First-principles data

Ti₂CdC (P6₃/mmc, #194)
functional: PBEsol
E_f: -0.6 eV/atom